DFT results

r²SCAN gives SrPbTeO6 (P312) a crystal density of 6.260 g/cm3, a mean NN distance of 2.033 Å, a lattice parameter a of 5.465 Å, a lattice parameter c of 5.317 Å and a Pb-site bond length averaged over the 6 nearest neighbours of 2.177 Å.

r²SCAN gives Sr2LuRuO6 (P4/mmm) (remark: not the ground state) a crystal density of 6.605 g/cm3, a mean NN distance of 2.168 Å, a lattice parameter a of 4.114 Å, a lattice parameter c of 8.130 Å and a Lu-site bond length averaged over the 6 nearest neighbours of 2.098 Å.

As measured, unstrained Be5Fe (phase not stated) has a density of 3.289 g/cm³ (X-ray density). GGA-PBEsol predicts that Be5Fe (F-43m) ([001] axis strained uniaxially by +3%) has a crystal density of 3.389 g/cm3, a mean NN distance of 2.150 Å, a smallest first-neighbour distance of beryllium of 2.028 Å, a maximum distance from Be to its first-shell neighbors of 2.523 Å and a ⟨ε⊥⟩ of -0.556 %.

r²SCAN predicts that CoIr3Ge2 (P-6m2) has a crystal density of 15.77 g/cm3, a mean NN distance of 2.481 Å, a lattice parameter a of 4.158 Å, a lattice parameter c of 5.490 Å and a Co-site bond length averaged over the 3 nearest neighbours of 2.401 Å.

GGA-PBEsol gives ordered MnIr2In0.5Al0.5 (P4/mmm) a crystal density of 14.85 g/cm3, a mean NN distance of 2.615 Å, a lattice parameter a of 4.272 Å, a lattice parameter c of 6.253 Å and an In-site bond length averaged over the 8 nearest neighbours of 2.716 Å.

r²SCAN predicts that SrRh6Sn3P (P-6m2) has a crystal density of 9.466 g/cm3, a mean NN distance of 2.563 Å, a lattice parameter a of 7.473 Å, a lattice parameter c of 3.962 Å and a P-site bond length averaged over the 9 nearest neighbours of 2.474 Å.

GGA-PBEsol gives TaMoCo5Pt (P1) a crystal density of 13.21 g/cm3, a mean NN distance of 2.484 Å, a lattice parameter a of 6.608 Å, a cell length b of 6.612 Å and a lattice parameter c of 6.683 Å.

GGA-PBEsol gives ErMoO4 (I4_1/amd) a crystal density of 6.314 g/cm3, a mean NN distance of 1.879 Å, a lattice parameter a of 7.284 Å, a lattice parameter c of 6.487 Å and an Er-site bond length averaged over the 8 nearest neighbours of 2.412 Å.

GGA-PBEsol gives SrRh2S6 (P-31m) a crystal density of 4.644 g/cm3, a mean NN distance of 2.375 Å, a lattice parameter a of 6.623 Å, a lattice parameter c of 4.574 Å and a S-site bond length averaged over the 2 nearest neighbours of 2.336 Å.

r²SCAN+D3(BJ) gives Ta2ReS2Se4 (P3m1) a crystal density of 8.012 g/cm3, a mean NN distance of 2.522 Å, a lattice parameter a of 3.387 Å, a lattice parameter c of 19.37 Å and a Re-site bond length averaged over the 6 nearest neighbours of 2.413 Å.

GGA-PBEsol gives Mg2NaAlSe4 (I-42m) a crystal density of 3.289 g/cm3, a mean NN distance of 2.492 Å, a lattice parameter a of 6.294 Å, a lattice parameter c of 10.57 Å and a Na-site bond length averaged over the 4 nearest neighbours of 2.823 Å.

r²SCAN gives In3Ga2BSb6 (P3m1) a crystal density of 5.600 g/cm3, a mean NN distance of 2.626 Å, a lattice parameter a of 4.395 Å, a lattice parameter c of 21.72 Å and an average distance from the Sb site to its first coordination shell of 2.694 Å.

HSE predicts that ZnTlN3O6 (R3) has a crystal density of 4.705 g/cm3, a mean NN distance of 1.484 Å, a lattice parameter a of 7.526 Å, a lattice parameter c of 8.802 Å and a Zn-site bond length averaged over the 9 nearest neighbours of 2.467 Å.

GGA-PBEsol predicts that SmOH (R-3m) has a crystal density of 7.014 g/cm3, a mean NN distance of 2.312 Å, a lattice parameter a of 3.832 Å, a lattice parameter c of 18.70 Å and a H-site bond length averaged over the 10 nearest neighbours of 2.555 Å.

r²SCAN+D3(BJ) predicts that InBi2Te4 (R3m) (R3m chemical order, 10% hetero-pairs) has a crystal density of 7.494 g/cm3, a mean NN distance of 3.068 Å, a lattice parameter a of 4.430 Å and a lattice parameter c of 81.62 Å.

GGA-PBEsol predicts that CaRuFeGe2 (I-4m2) has a crystal density of 6.713 g/cm3, a mean NN distance of 2.547 Å, a lattice parameter a of 4.011 Å, a lattice parameter c of 10.52 Å and a Ru-site bond length averaged over the 4 nearest neighbours of 2.402 Å.

r²SCAN gives ordered In0.75Al0.125Ga0.125As (Amm2) a crystal density of 5.337 g/cm3, a mean NN distance of 2.533 Å, a lattice parameter a of 8.488 Å, a cell length b of 8.484 Å, a lattice parameter c of 11.97 Å and an As-site bond length averaged over the 4 nearest neighbours of 2.598 Å.

r²SCAN predicts that SrYKSe3 (Cmcm) (remark: doubtful: the cell may not be fully relaxed) has a crystal density of 2.297 g/cm3 and a cell length b of 25.08 Å.

r²SCAN predicts that VNi (P4/mmm) has a crystal density of 7.843 g/cm3, a mean NN distance of 2.499 Å, a lattice parameter a of 2.499 Å, a lattice parameter c of 3.718 Å and a Ni-site bond length averaged over the 12 nearest neighbours of 2.543 Å.

r²SCAN predicts that MoTlOF2 (P4/mmm) has a crystal density of 8.034 g/cm3, a mean NN distance of 2.227 Å, a lattice parameter a of 4.346 Å, a lattice parameter c of 3.877 Å and a Tl-site bond length averaged over the 12 nearest neighbours of 2.966 Å.

r²SCAN gives Zn2SnPbAs2Sb2 (P1) a crystal density of 6.069 g/cm3, a mean NN distance of 2.577 Å, a lattice parameter a of 7.540 Å, a cell length b of 7.540 Å and a lattice parameter c of 8.676 Å.

Measurements on Y2S3 (P21/m) find a density of 3.82 g/cm³. r²SCAN gives Y2S3 (Fddd) a crystal density of 3.496 g/cm3, a mean NN distance of 2.722 Å, a lattice parameter a of 7.955 Å, a cell length b of 11.10 Å, a lattice parameter c of 23.59 Å and an Y-site bond length averaged over the 6 nearest neighbours of 2.745 Å.

HSE predicts that PbBeZnSe3 (P3m1) has a crystal density of 5.734 g/cm3, a mean NN distance of 2.433 Å, a lattice parameter a of 3.928 Å, a lattice parameter c of 11.24 Å and a Be-site bond length averaged over the 4 nearest neighbours of 2.328 Å.

rVV10 gives ordered TaReS1.5Te2.5 (P3m1) a crystal density of 8.444 g/cm3, a mean NN distance of 2.657 Å, a lattice parameter a of 3.552 Å, a lattice parameter c of 26.43 Å and a Ta-site bond length averaged over the 6 nearest neighbours of 2.739 Å.